tetragonal Zn2SiO4 (space group I-42m), (101) facet, film thickness 12.1 Å | LDA | electron affinity: 4.69 eV
orthorhombic Sc2S2BrI (space group Pmm2), 2D form, number of layers: 2 | r2SCAN+D3(BJ) (remark: doubtful) | electron affinity: 4.36 eV
monoclinic Mg2BrI3 (space group Pm), 2D form, number of layers: 2 | r2SCAN+D3(BJ) | electron affinity: 2.40 eV
trigonal CaGeSeO6 (space group P312), (11-20) facet, film thickness 9.8 Å | MS0 | electron affinity: 4.56 eV
ReO3-type CaZrF6, (110) facet, film thickness 12.0 Å | r2SCAN | electron affinity: 2.81 eV
orthorhombic SrSeO4 (space group Cmcm), (001) facet, film thickness 11.3 Å | r2SCAN | electron affinity: 2.96 eV
Li3LaAs2 (space group P-3m1), (10-10) surface, 14.9 Å film | r2SCAN+D3(BJ) | electron affinity: 3.40 eV
Ge2O3, substitutional S impurity at the O site in a sheet, 1 out of 18 | r2SCAN (remark: doubtful) | electron affinity: 2.35 eV
cubic Cs2KIrF6 (space group Fm-3m), (110) facet, film thickness 6.4 Å | HISS | electron affinity: 1.35 eV
orthorhombic SrCaHgP2 (space group Cmc2_1), (010) facet, film thickness 8.3 Å | vdW-DF3-opt1 | electron affinity: 2.38 eV
orthorhombic Cu2GeS2Se (space group Imm2), (010) facet, film thickness 11.2 Å | GAM | electron affinity: 4.41 eV
ilmenite-type ZnGeO3 (space group R-3), (10-11) facet, film thickness 4.1 Å | PBEsol | electron affinity: 4.37 eV
In2PAs (space group Pca21), (100) surface, 3.6 Å film | HSEsol | electron affinity: 3.48 eV
SrTcO3, thin film exposing the (110) face, thickness ≈ 10 Å, indices referred to the ordered cell, Se substituted for the outermost O | TASK | electron affinity: 4.02 eV
orthorhombic Pb5S2Se3 (space group Immm), (100) facet, film thickness 8.5 Å | HSE06 | electron affinity: 3.32 eV
CuBi3O6 (space group P2/m), (110) surface, 6.3 Å film | r2SCAN | electron affinity: 4.34 eV
tetragonal Rb2CuAuCl6 (space group I4/mmm), (100) facet, film thickness 14.0 Å | PBEsol | electron affinity: 5.29 eV
HfO2, thin film exposing the (100) face, film thickness ~7 Å | HSEsol | electron affinity: 1.66 eV
PbBiO2F (space group P21/m), (001) surface, 14.4 Å film | r2SCAN | electron affinity: 2.06 eV
arsenopyrite-type RhP2 (space group P2_1/c), (100) facet, film thickness 15.8 Å | PBEsol | electron affinity: 5.16 eV
orthorhombic Sr2GeO4 (space group Fddd), (010) facet, film thickness 13.0 Å | r2SCAN | electron affinity: 2.23 eV
orthorhombic VGaO3 (space group Cmcm), (010) facet, film thickness 18.1 Å | r2SCAN (remark: not the ground state; doubtful: the cells may be in different spin or electronic states, so their differences needn't come from the stated change) | electron affinity: 3.61 eV
TeSe2, substitutional S impurity at the Se site in a sheet, 1 out of 24 | PBEsol | electron affinity: 5.10 eV
K2NiF6 (space group Fm-3m), (110) surface, 5.7 Å film | r2SCAN | electron affinity: 5.94 eV